Q: What does PBEsol give for Sc3O (P6322)?
A: The stiffness matrix element C33 is 171.8 GPa, the stiffness matrix element C44 is 53.76 GPa, the Hill-averaged Poisson ratio is 0.257, the polycrystalline longitudinal elastic wave velocity vl is 6.645 km s⁻¹, the shear sound speed (polycrystalline) is 3.799 km s⁻¹ and the Debye temperature derived from elastic moduli is 486.1 K.